Calculated properties

compound & symmetry & case & method & remark & result \\
\hline
InAgPd2Sc4 & No. 166 & - & HISS & - & density of states within about 0.4 eV of the Fermi level 0.486 states/eV per atom \\
NbMn2 & P63/mmc & neutral Mn vacancy (site 2 of 2), 36-atom cell & SCAN & - & density of states within about 0.4 eV of the Fermi level 1.290 states/eV per atom \\
hexagonal SnMn3 & - & Au on the Sn site, 1 out of 6 & DFT (LDA) & - & density of states within about 0.4 eV of the Fermi level 1.235 states/eV per atom; spin polarisation near the Fermi level -32.37 %; net spin moment of the cell 57.48 μB; largest spin moment on one atom 3.145 μB \\
Ru3CoNi2Al6 & Amm2 & - & r²SCAN+SOC & doubtful & density of states within about 0.4 eV of the Fermi level 0.406 states/eV per atom \\
Zr4V4RuNi3 & Amm2 & neutral H interstitial, 36-atom cell & DFT-HSE06 & - & density of states within about 0.4 eV of the Fermi level 0.739 states/eV per atom \\
NbCo3 & P3m1 & neutral Co vacancy (site 2 of 5), 36-atom cell & DFT-r2SCAN & not the ground state & density of states within about 0.4 eV of the Fermi level 1.114 states/eV per atom; spin polarisation near the Fermi level -29.18 %; net spin moment of the cell 42.13 μB; largest spin moment on one atom 1.804 μB \\
Pt3HfSe6Te2 & No. 156 & neutral Pt vacancy (site 3 of 3), 36-atom host supercell & rev-vdW-DF2 & - & density of states within about 0.4 eV of the Fermi level 0.366 states/eV per atom \\
ordered Zn0.6Cd0.4S0.6Se0.4 & No. 71 & - & DFT-r2SCAN & - & density of states within about 0.4 eV of the Fermi level 0.138 states/eV per atom \\
Al3Ag4Co & No. 160 & - & DFT-r2SCAN & - & density of states within about 0.4 eV of the Fermi level 0.363 states/eV per atom; spin polarisation near the Fermi level -20.80 %; largest spin moment on one atom 1.076 μB \\
ordered WSnTe2.5S1.5 & No. 1 & - & HSEsol & - & density of states within about 0.4 eV of the Fermi level 0.340 states/eV per atom \\
GaAg2Ca3 & No. 123 & La on the Ca site (next to 8 Ag), La doping level: 16.7% & DFT (LDA) & - & density of states within about 0.4 eV of the Fermi level 0.622 states/eV per atom \\
In4HgTe3 & P2/c & - & HSE12 & - & density of states within about 0.4 eV of the Fermi level 0.305 states/eV per atom \\
Zr4Hf4C7N & No. 8 & neutral C vacancy (site 3 of 7), 48-atom host supercell & DFT-PBEsol & - & density of states within about 0.4 eV of the Fermi level 0.204 states/eV per atom \\
Zr5CSb3 & P63/mcm & neutral O interstitial, 36-atom cell & DFT-HSE06 & - & density of states within about 0.4 eV of the Fermi level 0.412 states/eV per atom \\
Zr3GeN & No. 63 & - & DFT-r2SCAN & - & density of states within about 0.4 eV of the Fermi level 0.427 states/eV per atom \\
Ni3Cu & Cmmm & neutral Ni vacancy (next to 4 Cu and 8 Ni), 32-atom cell & DFT-r2SCAN & - & density of states within about 0.4 eV of the Fermi level 1.040 states/eV per atom; spin polarisation near the Fermi level -67.42 %; net spin moment of the cell 14.17 μB; largest spin moment on one atom 0.714 μB \\